Simulation summary

We ran HISS on an O vacancy near the interface of ZrO2/SiO2 on Si(001) (0.4 Å into the amorphous SiO2 from interface 3, the second interface of SiO2 with ZrO2, at a site bonded to 1 Si + 2 Zr) (remark: one site in one model; one charge is only metastable; not converged with the cell's size; the same calculation in HSE06 missed its lab check) and found that its energy of the +1/0 charge transition level above the valence-band maximum of silicon is -0.82 eV.
We ran HSE06 ΔSCF on r²SCAN geometries on an O atom (neighbours Ga at 1.83 Å (which has 5 O), Ga at 1.89 Å (5 O), Zn at 1.98 Å (4 O); 2.36 Å from the defect) at an O vacancy with one H 2.3 Å away (charge -1; as H on metal; the missing O was bonded to 1 In, 2 Ga and 1 Zn; the metals nearest to the vacant site are Ga at 1.6 Å, In at 1.7 Å, Ga at 2.5 Å, Zn at 2.6 Å and In at 3.7 Å) in a-In–Ga–Zn–O with cation ratio In:Ga:Zn = 1:2:1 (remark: not checked against measurements; a learned potential made the glass; metals trap two of the electrons, and in HSE06 such forms are almost never as stable as charge +1; without the cell's charged background, about 0.2 eV higher per unit of positive charge) and found that its O 1s binding energy relative to the average for oxygen in the defect-free film is -0.44 eV.
When the reaction Si-C + CH3OH → Si-OCH3 + H-C of one molecule with one Si-C bond in Si40O40N18C10H14 model of amorphous SiOCN with 11 at.% hydrogen (mean from a sample of 3 typical bonds) is calculated with r²SCAN on r²SCAN+rVV10 geometries (remark: barely checked against measurements; the glass is a bond-switching model; probably about 0.2 eV too low, to judge by coupled cluster on molecules), the transition state energy ETS (referenced to the free gas and pristine glass) is 2.66 eV and the ETS − E(lowest state of the molecule beside the bond) is 2.83 eV.
When the band of the scissor of SiH2 bonded to C and Si (one mode per cell) at the reacting site after the step SiH3CH3(g) → SiH2CH3* + H* (at the two atoms of one dimer (bare Si and bare Si)) on 2×1 reconstruction of clean Si0.5Ge0.5(001) (simulation cell of 2.5 nm²) is calculated with rev-vdW-DF2 (remark: the product may have lower forms), the band position (harmonic approximation) is 901 cm^-1.
When V_In–N_O in c-indium sesquioxide (In site in a shell of 6 O, mean radius 2.19 Å, charge states +2 and +1 with net moments of 0 μB and 1 μB respectively) is calculated with HISS (remark: it has rearranged away from the named sites; one charge is never the lowest (negative U); the host also self-traps holes; such barriers missed their lab check, and real ones can be far lower), the hole capture barrier Eb (classical, CCD, initial charge state q = +1) is 0.24 eV.
We ran DD-PBE0 on HSE06 geometries on Be_C–Al_C in cubic diamond (carbon) (charge +1, spin 1, about C3v symmetry, nucleus: C with 4 C at 1.53 to 1.55 Å, 2.42 Å from the atom with the most spin, mean of 3 alike) and found that its A_iso(¹³C) is 6.22 MHz, its ¹³C anisotropic hyperfine parameter b (A∥ = a + 2b) is 2.03 MHz and its N↑ − N↓ in the atom's Voronoi cell is 0.028 electrons.
We ran HSE06 on r²SCAN geometries on an O atom (bonded to 1 In and 2 Ga; 3.35 Å from the defect) at an O vacancy (charge +2; the missing O was bonded to 3 Ga; nearest metals Ga at 1.6 Å, Ga at 2.0 Å, Ga at 2.1 Å, In at 2.9 Å and Ga at 3.6 Å) in amorphous oxide of In and Ga in the atomic ratio 1:5 (remark: such values missed their lab check; a learned potential made the glass; the sign means little, as η is near 1) and found that its ¹⁷O C_Q is -3.77 MHz.
We ran r²SCAN+rVV10//rev-vdW-DF2 on NO adsorbed on Al-terminated D023-ZrAl3(110) (remark: the same calculation in rev-vdW-DF2 missed its lab check on binding energies; some starts fell apart, so it may be short-lived) and found that its free energy of adsorption with harmonic vibrational contributions at 200 °C and 10 Pa is -1.91 eV, its free energy of adsorption with harmonic vibrational contributions at 300 °C and 10 Pa is -1.65 eV and its free energy of adsorption with harmonic vibrational contributions at 400 °C and 10 Pa is -1.38 eV.
We ran ωB97M-V//r²SCAN+rVV10 on MeOH adsorbed on GaN(0001), with three Cl for every four top Ga atoms (coverage 0.95 per nm², reacted: its O on 1 Ga, Cl came loose from the slab, and in the surface 6 Ga-Cl bonds opened and 2 Ga-Cl bonds formed) (remark: not checked against measurements; the slab has an unscreened polarization field; other products may be lower) and found that its adsorption energy with surface reaction, referenced to the gas-phase molecule (exothermic negative) is -0.84 eV.
We ran r²SCAN with a full core hole on an O atom (neighbours Ga at 1.85 Å (which has 4 O), Ga at 1.94 Å (5 O), Ga at 2.05 Å (5 O); 2.5 Å from the defect) at an O vacancy (charge +2; the missing O was bonded to 3 Ga; nearest metals Ga at 2.2 Å, Ga at 2.5 Å, Ga at 2.5 Å, Ga at 3.0 Å and Ga at 3.6 Å) in a-Ga2O3 (remark: such values missed their lab check; a learned potential made the glass) and found that its oxygen K-edge absorption threshold shift ΔE relative to the same atom in the absence of the defect is -0.72 eV and its O K-edge absorption centroid shift relative to the same atom without the defect is -0.40 eV.
We ran ωB97M-V/C-PCM//B3LYP-D4 on the aqueous cleavage of the Si-Si bond of Si(OH)3-Si(SiH3)3 (a cluster model of silicon) by HF2⁻ (3 further explicit waters, etchant at 1 mol/L, associative path) (remark: this method missed its lab check; the change with temperature is unreliable) and found that its log10 of the Eyring rate constant per bond (s⁻¹) at 80 °C and 1 M etchant is 4.0.
We ran r²SCAN+rVV10 on a surface In atom (bonded to 3 As, and to 2 F of the adsorbate; 2.4 Å below the adsorbate-free surface's top heavy atom) beside reacted ClF3 (split into Cl (on As and In), F (on Ga), F (on In) and F (on Ga and In)) on clean In0.5Ga0.5As(110) surface (surface concentration Γ = 0.69 nm⁻²) (remark: the alloy is an ordered stand-in; other products may be lower) and found that its shortest In-As bond distance is 2.61 Å, its maximum bond distance r_max(In–As) is 2.64 Å, its min. In-F bond length (F in adsorbate) is 2.11 Å and its length of the longest indium–fluorine bond to the adsorbed species is 2.27 Å.